Calculated properties

crystal, space group, system, method, remark, pair interaction energy E_int (negative values indicate attraction) [eV]
NaAl11N12, R3, far pair, PET-OMat-S (machine-learned potential), "doubtful: the cell, or its vacuum, may be too small for this result", -0.829
Ir₈Nb₂PbMg₅, P4/mmm, far pair, r2SCAN+SOC, doubtful: it includes the strain energy of another functional's geometry, 0.682
Ga₂Au₂YBa₇, Imma, far pair, r2SCAN, doubtful, 0.197
CdHf₅Si₄, P1, close pair, SCAN+rVV10, doubtful: it includes the strain energy of another functional's geometry, 1.495
Sn₂Cd₂Ag₄Te₇Se, P1, close pair, PBEsol, -, -0.006
Ge₇SbSi₁₆, C2/m, close pair, LDA, doubtful: it includes the strain energy of another functional's geometry, 0.254
GaAl₇Co₂Rh₂Ir₄, R-3m, far pair, HISS, doubtful: it includes the strain energy of another functional's geometry, 0.006
RhGa₈Se₇, P-3m1, far pair, r2SCAN+D3(BJ), doubtful, -1.169
Pd₄Pt₅IrSi₅, C2, middle pair, PBEsol, "doubtful: the cells may differ in a second way, such as a distortion that only some of them made, so their differences needn't come from the stated change", 0.034
ZnCo5Al3Si6, C2/m, middle pair, PBEsol, doubtful, 0.401
Mg₈O₂AsS₅, Cm, far pair, PBEsol+D3, doubtful: it includes the strain energy of another functional's geometry, 0.092
Sc₄B₇C, Cmmm, close pair, SCAN, doubtful: it includes the strain energy of another functional's geometry, 0.578
AlGa₅InSb₇, P1, middle pair, PBEsol, -, -0.043
ZnCuCd₅STe₆, P1, middle pair, PBEsol, doubtful, -0.112
Ga₈PGeAs₅Sb, P1, middle pair, SG4, doubtful: it includes the strain energy of another functional's geometry, 0.060
PdPt11Te6, P1, far pair, optB88-vdW, doubtful: it includes the strain energy of another functional's geometry, -0.007